Calculated properties

* Ni2Ti3Si4 (C2/m), Fe_Ni defect, substitution level 1/8: LDA density of states within about 0.4 eV of the Fermi level 0.587 states/eV per atom
* CuCoRu2 (P-6m2): SOGGA density of states within about 0.4 eV of the Fermi level 1.116 states/eV per atom, spin polarisation near the Fermi level 11.61 %, largest spin moment on one atom 0.798 μB
* ZrNb4Mn5 (P4/mmm), (101) surface, 6.0 Å film: HSE12s magnetic moment 0.95 μB/atom
* Zn2SnCs2Te4 (010) (C2/m), film thickness 4.5 Å: PBEsol electron affinity 2.84 eV